Calculated properties

We ran DFT (PBE) on mercury indium sulfide [Fd-3m, No. 227] and found that its heat of formation is -0.45 eV/atom.
When the (001) surface of Hg3O2Cl2 [P21/c] (12.8 Å film) is calculated with DFT (PBE) (remark: doubtful: the cells may differ in a second way, such as a distortion that only some of them made, so their differences needn't come from the stated change), the IP is 7.09 eV.
We ran HSE06@PBE on a (110) surface slab of cadmium telluride (approximately 9 Å thick) and found that its computed band gap is 2.01 eV.
We ran PBE+D3(BJ) on a two-dimensional crystal of 2H-niobium disulfide (2-layer) and found that its N(E) within ~0.2 eV of E_F is 0.850 states/eV per atom.
When neutral v(Cu) in copper (calculated in a cell of 27 atoms) is calculated with DFT (PBE) (remark: doubtful), the N(E) within ~0.4 eV of E_F is 0.257 states/eV per atom.
We ran PET-OMat-S+D3(BJ) (machine-learned potential) on the (0001) surface of hexagonal LaCl3 [P63/m] (8.7 Å film) and found that its specific surface energy is 0.46 J m⁻².
We ran DFT (r2SCAN) on the (100) surface of HfSiSe [P4/nmm] (3.6 Å film) and found that its computed band gap is 0.21 eV.
When a sheet of WMoS4 [Cm] (1 layer) is calculated with PBE+D3(BJ), the IP is 5.77 eV.
We ran DFT (r2SCAN) on TiLi [Pm-3m] and found that its computed band gap is 0.00 eV.
When CsI6PtRb [F-43m, No. 216] is calculated with DFT (r2SCAN), the isotropic shear modulus μ (Hill approximation) is 5.83 GPa, the Young's modulus (Voigt–Reuss–Hill average) is 14.89 GPa, the mixing enthalpy with respect to Fm-3m Rb2PtI6 and Fm-3m Cs2PtI6 is 0.934 meV/atom, the Voigt-Reuss-Hill Poisson ratio ν_VRH is 0.277, the longitudinal wave velocity of the polycrystalline aggregate is 1.913 km s⁻¹ and the polycrystalline transverse sound velocity is 1.062 km s⁻¹.
We ran LAK on P(S) in ordered MoS0.5Te1.5 [P-3m1, No. 164] (dopant: P, 16.7%) (remark: doubtful) and found that its net spin magnetization integrated over the cell is 0.125 μB and its maximum local spin moment is 0.026 μB.
When the (100) surface of PNbS4 [I-4] (8.4 Å film) is calculated with SevenNet-l3i5 (machine-learned potential) (remark: doubtful: the cells may differ in a second way, such as a distortion that only some of them made, so their differences needn't come from the stated change), the specific surface energy is 0.37 J m⁻².
We ran DFT (PBEsol) on an Al3As3In3P2Sb(10-10) slab [P31m, No. 157] (slab thickness = 18.6 Å) and found that its CBM depth below vacuum is 3.96 eV.
We ran PBE+SOC on ordered Nb3Al0.5In0.5 [Pm-3, No. 200] and found that its N(E) within ~0.4 eV of E_F is 1.287 states/eV per atom.
We ran PBE+D3(BJ) on PdTa2S2Se4 [C2/m] and found that its N(E) within ~0.2 eV of E_F is 0.195 states/eV per atom.
When a B20 nickel monosilicide(001) slab (slab thickness = 6.7 Å) is calculated with PW91 (remark: doubtful: the average over energy may be far from the value at the Fermi level itself, and can even change the other way), the N(E) within ~0.2 eV of E_F is 0.386 states/eV per atom.
We ran DFT (PBE) on the (110) surface of zinc-blende CuCl [F-43m] (5.6 Å film) (remark: doubtful: it includes the strain energy of another functional's geometry) and found that its specific surface energy is -0.12 J m⁻².
We ran DFT (PBE) on a tin disulfide(001) slab [Fd-3m, No. 227] (slab thickness = 7.9 Å) and found that its avg. NN distance r_NN is 2.539 Å, its film thickness measured between the outermost atomic centers is 5.752 Å and its shortest interatomic distance is 2.489 Å.
When In substituting for Mg in CaMgHf2P4 [P4/mmm] (1 in 8) is calculated with DFT (r2SCAN) (remark: doubtful), the substitution energy E_sub is 1.08 eV.
We ran DFT (PBE) on the (110) surface of MoN [I4/mmm] (4.0 Å film) (remark: doubtful: it includes the strain energy of another functional's geometry) and found that its specific surface energy is 1.38 J m⁻².
We ran DFT (r2SCAN) on ordered Cd0.2Hg0.4Zn0.4Te [Imm2, No. 44] and found that its lattice constant a is 4.504 Å, its lattice parameter b is 4.508 Å, its c-axis lattice parameter is 32.09 Å, its density is 6.538 g/cm³, its avg. NN distance r_NN is 2.750 Å and its shortest interatomic distance is 2.673 Å.
We ran DFT (r2SCAN) on the (11-20) surface of Cd5S4Se [R3m] (8.5 Å film) and found that its specific surface energy is 0.42 J m⁻².
When neutral S(Se) (site 2 of 3) in SSeZr [P3m1, No. 156] (36 atoms per supercell, pure elements as reference) is calculated with DFT (LDA) (remark: doubtful: it includes the strain energy of another functional's geometry), the defect formation enthalpy ΔH_f is -0.44 eV.
When zirconium nitride [P63/mmc, No. 194] is calculated with revPBE (remark: doubtful), the mean Fermi velocity ⟨v_F⟩ is 4.552 10⁵ m/s.